r²SCAN gives W2Fe3Co (P63/mmc, #194) a Bader volume averaged over W sites of 16.0 Å³, a Bader volume averaged over Fe sites of 10.9 Å³ and a Bader volume averaged over Co sites of 11.4 Å³.
r²SCAN gives La2Pd5Pt5 (Pmmm) a Bader volume averaged over La sites of 20.4 Å³, a Bader volume averaged over Pd sites of 16.5 Å³ and a Bader volume averaged over Pt sites of 19.7 Å³.
r²SCAN predicts that Mg2AgN (Cmcm, #63) has a Bader volume averaged over Mg sites of 5.7 Å³, a Bader volume averaged over Ag sites of 28.0 Å³ and a Bader volume averaged over N sites of 20.1 Å³.
r2SCAN+rVV10 gives FrLuTe4 (P4/nbm, #125) a Bader volume averaged over Fr sites of 45.5 Å³, a Bader volume averaged over Lu sites of 15.8 Å³ and a Bader volume averaged over Te sites of 38.9 Å³.
r²SCAN gives Rh4Pd5Ge4 (I4/m, #87) a Bader volume averaged over Rh sites of 15.2 Å³, a Bader volume averaged over Pd sites of 16.0 Å³ and a Bader volume averaged over Ge sites of 12.5 Å³.
r²SCAN gives Ra2LaPaO6 (Fm-3m, #225) a Bader volume averaged over Ra sites of 29.3 Å³, a Bader volume averaged over La sites of 17.7 Å³, a Bader volume averaged over Pa sites of 15.2 Å³ and a Bader volume averaged over O sites of 16.2 Å³.
r²SCAN predicts that ZrAl5 (Cmmm, #65) has a Bader volume averaged over Zr sites of 16.6 Å³ and a Bader volume averaged over Al sites of 16.9 Å³.
r²SCAN gives Ni3Bi2Se2 (R-3m, #166) a Bader volume averaged over Ni sites of 13.0 Å³, a Bader volume averaged over Bi sites of 24.6 Å³ and a Bader volume averaged over Se sites of 22.5 Å³.
r²SCAN predicts that LaMg14Ni (Amm2, #38) has a Bader volume averaged over La sites of 29.6 Å³, a Bader volume averaged over Mg sites of 19.7 Å³ and a Bader volume averaged over Ni sites of 46.9 Å³.
r²SCAN gives RhPdSi (F-43m, #216) a Bader volume averaged over Rh sites of 17.6 Å³, a Bader volume averaged over Pd sites of 17.0 Å³ and a Bader volume averaged over Si sites of 9.7 Å³.
r²SCAN gives Zr4FeRh (I422, #97) a Bader volume averaged over Zr sites of 18.5 Å³, a Bader volume averaged over Fe sites of 19.3 Å³ and a Bader volume averaged over Rh sites of 23.7 Å³.
r²SCAN predicts that Hf7S12 (P-1, #2) has a Bader volume averaged over Hf sites of 12.5 Å³ and a Bader volume averaged over S sites of 26.4 Å³.
r²SCAN predicts that LaRuIrSi2 (I-4m2, #119) has a Bader volume averaged over La sites of 20.1 Å³, a Bader volume averaged over Ru sites of 18.8 Å³, a Bader volume averaged over Ir sites of 22.4 Å³ and a Bader volume averaged over Si sites of 13.8 Å³.
r2SCAN+U gives AgCu2NiCl6 (P-1) a Bader volume averaged over Ag sites of 18.7 Å³, a Bader volume averaged over Cu sites of 14.8 Å³, a Bader volume averaged over Ni sites of 10.2 Å³ and a Bader volume averaged over Cl sites of 25.2 Å³.
r²SCAN gives CaNiAlSi2 (I-4m2) a Bader volume averaged over Ca sites of 12.8 Å³, a Bader volume averaged over Ni sites of 15.8 Å³, a Bader volume averaged over Al sites of 6.6 Å³ and a Bader volume averaged over Si sites of 23.4 Å³.
r2SCAN+rVV10 gives C14H16Cl2GaNP2S2 (P-1, #2) a Bader volume averaged over N sites of 19.3 Å³, a Bader volume averaged over H sites of 6.7 Å³, a Bader volume averaged over Ga sites of 11.6 Å³, a Bader volume averaged over C sites of 12.0 Å³, a Bader volume averaged over P sites of 6.2 Å³ and a Bader volume averaged over S sites of 32.2 Å³.
r²SCAN predicts that Mg3ZrCd4 (P4/mmm, #123) has a Bader volume averaged over Mg sites of 7.2 Å³, a Bader volume averaged over Zr sites of 18.7 Å³ and a Bader volume averaged over Cd sites of 31.7 Å³.
r2SCAN+rVV10 gives Tl2LaP2S7 (C2/m) a Bader volume averaged over Tl sites of 31.1 Å³, a Bader volume averaged over La sites of 21.0 Å³, a Bader volume averaged over P sites of 9.9 Å³ and a Bader volume averaged over S sites of 28.4 Å³.
r²SCAN gives Zr2BS (R-3m, #166) a Bader volume averaged over Zr sites of 13.3 Å³, a Bader volume averaged over B sites of 17.2 Å³ and a Bader volume averaged over S sites of 22.0 Å³.
r2SCAN+U+rVV10 predicts that TlMnGe2Br8 (P-1, #2) has a Bader volume averaged over Tl sites of 33.2 Å³, a Bader volume averaged over Mn sites of 11.0 Å³, a Bader volume averaged over Ge sites of 20.8 Å³ and a Bader volume averaged over Br sites of 35.0 Å³.
r²SCAN gives AcAgS2 (P21/c, #14) a Bader volume averaged over Ag sites of 20.6 Å³, a Bader volume averaged over Ac sites of 24.0 Å³ and a Bader volume averaged over S sites of 26.7 Å³.
r2SCAN+U predicts that Cr4O7 (P-1, #2) has a Bader volume averaged over Cr sites of 7.2 Å³ and a Bader volume averaged over O sites of 11.2 Å³.
r²SCAN predicts that Sc3BO6 (Cmc21) has a Bader volume averaged over Sc sites of 8.4 Å³, a Bader volume averaged over B sites of 1.3 Å³ and a Bader volume averaged over O sites of 12.4 Å³.
r²SCAN gives Y6CrGe2S14 (P1) a Bader volume averaged over Y sites of 14.6 Å³, a Bader volume averaged over Cr sites of 10.8 Å³, a Bader volume averaged over Ge sites of 11.8 Å³ and a Bader volume averaged over S sites of 26.0 Å³.
r²SCAN gives Zr6VRh5 (Immm, #71) a Bader volume averaged over Zr sites of 14.1 Å³, a Bader volume averaged over V sites of 15.3 Å³ and a Bader volume averaged over Rh sites of 22.9 Å³.
r²SCAN predicts that ordered Zr0.5Ti1.5Sb (Pmc21, #26) has a Bader volume averaged over Zr sites of 17.4 Å³, a Bader volume averaged over Ti sites of 14.0 Å³ and a Bader volume averaged over Sb sites of 28.7 Å³.
r²SCAN predicts that Heusler Fe2TiGa has a Bader volume averaged over Fe sites of 14.1 Å³, a Bader volume averaged over Ti sites of 10.1 Å³ and a Bader volume averaged over Ga sites of 14.8 Å³.
r2SCAN+rVV10 predicts that C10H4Cl2N4S4 (P21/c, #14) has a Bader volume averaged over C sites of 8.9 Å³, a Bader volume averaged over H sites of 6.3 Å³, a Bader volume averaged over N sites of 15.1 Å³, a Bader volume averaged over S sites of 23.6 Å³ and a Bader volume averaged over Cl sites of 28.6 Å³.
r²SCAN gives Ag2CdGeS4 (Pmn21, #31) a Bader volume averaged over Ag sites of 22.3 Å³, a Bader volume averaged over Cd sites of 20.3 Å³, a Bader volume averaged over Ge sites of 13.1 Å³ and a Bader volume averaged over S sites of 26.5 Å³.
r2SCAN+rVV10 gives Rb2Y2ZrSe6 (C2/m) a Bader volume averaged over Rb sites of 28.9 Å³, a Bader volume averaged over Y sites of 15.1 Å³, a Bader volume averaged over Zr sites of 13.6 Å³ and a Bader volume averaged over Se sites of 38.1 Å³.
r2SCAN+rVV10 predicts that FrTlCl3 (Fm-3m, #225) has a Bader volume averaged over Fr sites of 46.0 Å³, a Bader volume averaged over Tl sites of 22.3 Å³ and a Bader volume averaged over Cl sites of 33.7 Å³.
r²SCAN predicts that Pr3IrO7 (Cmcm, #63) has a Bader volume averaged over Pr sites of 16.9 Å³, a Bader volume averaged over Ir sites of 11.5 Å³ and a Bader volume averaged over O sites of 13.5 Å³.